DFT results

Crystal & Space group & System & Theory & Remark & Work function φ [eV] \\
\hline
BaCuSi & P-6m2 & (11-20) surface, 6.2 Å film & PBEsol & - & 2.85 \\
TaSSe & No. 160 & two-dimensional crystal, 4L & r2SCAN+D3(BJ) & doubtful & 5.88 \\
AuAg & Imma & (001) surface, 10.1 Å film & MS-B86bl & doubtful & 4.48 \\
Pt2Pd8Sn & C2/m & (001) surface, 5.9 Å film & r2SCAN+rVV10 & - & 5.03 \\
Mg₂CuAl & - & thin (0001)-oriented layer, approximately 13 Å thick, indexed in the ordered unit cell, with Ca on the outermost Mg sites & vdW-DF3-opt2 & - & 2.92 \\
Ba₂Cu₃O₅ & No. 71 & (010) slab, 5.9 Å thick film & r2SCAN+rVV10 & - & 3.83 \\
MgSc₂Au₂ & No. 127 & (100) slab, 19.1 Å thick film & HSE06 & - & 3.56 \\
CaZnAl & No. 44 & (100) slab, 4.5 Å thick film & PBEsol & - & 3.47 \\
Ti₃Ru₃Ni₂Al₂ & No. 38 & (010) slab, 6.2 Å thick film & r2SCAN+rVV10 & - & 4.66 \\
TaW₂MoP₄ & No. 187 & (112̄0) slab, 4.8 Å thick film & HSE06 & - & 4.61 \\
Fe₂Co₃ & - & thin (0001)-oriented layer, ~8 Å thick ({111} of the parent cubic lattice) & PBEsol & - & 4.43 \\
HfGeTe & - & thin (100)-oriented layer, roughly 10 Å in thickness, outermost Ge sites occupied by Pb & HSEsol+SOC & - & 4.31 \\
AgAl & No. 12 & (100) slab, 4.1 Å thick film & r2SCAN+D3(BJ)+SOC & - & 4.32 \\
Ti3GaN & P4/mbm & (101) surface, 13.5 Å film & LDA & - & 3.42 \\
La3Cu & Imm2 & (100) surface, 3.6 Å film & BEEF-vdW & - & 3.05 \\
ZrRhAs & Pnma & (010) surface, 7.8 Å film & r2SCAN+D3(BJ)+SOC & - & 4.22 \\
MgLaSi2 & I41/amd & (110) surface, 4.5 Å film & PBEsol & - & 3.56 \\
ZrRh₂ & No. 62 & (100) slab, 8.3 Å thick film & PBEsol & - & 4.03 \\
CaAg₂TeSe₄ & No. 74 & (110) slab, 14.1 Å thick film & PBEsol & - & 4.71 \\
Sr₅Ca₂ & No. 12 & (001) slab, 9.1 Å thick film & MGGAC & - & 2.41 \\
Sc₃Se₂S & No. 71 & (100) slab, 5.6 Å thick film & HSE06 & - & 2.84 \\
Ni₂AgAl₃ & No. 156 & (112̄0) slab, 8.3 Å thick film & GAM & - & 4.13 \\
Zr₂TiGa₂ & No. 127 & (100) slab, 10.5 Å thick film & r²SCAN & - & 3.78 \\
Ca5ZnIn4 & P4/mmm & (110) surface, 10.7 Å film & LDA & doubtful: the cells may differ in a second way, such as a distortion that only some of them made, so their differences needn't come from the stated change & 2.67 \\
β1-trinickel silicide & - & (311) slab, 4.2 Å thick film & r2SCAN+rVV10 & - & 4.96 \\
Ca3PtAl3Sn2 & - & (10-10) film, about 12 Å thick (on the ordered crystal's own axes), with Li for the outermost Ca & HSE06 & - & 4.29 \\
NiAg₈ & No. 139 & (110) slab, 6.0 Å thick film & PBEsol & - & 4.48 \\
Mg₄In₅Ga & No. 2 & (001) slab, 13.5 Å thick film & MS-PBEl & - & 3.77 \\
tungsten difluoride dioxide & - & two-dimensional crystal & PBEsol & - & 8.96 \\
Fe₂Co₄CGe₂ & - & thin (101)-oriented layer, around 12 Å thick, {111} surface in the parent cubic setting, substitutional Ir on the outermost Co sites & HSE06 & doubtful & 4.50 \\
Ba₂Au₅Ga & No. 107 & (100) slab, 16.3 Å thick film & r²SCAN & - & 3.81 \\
PtAuSn₄ & No. 123 & (101) slab, 11.4 Å thick film & PBEsol & - & 4.16 \\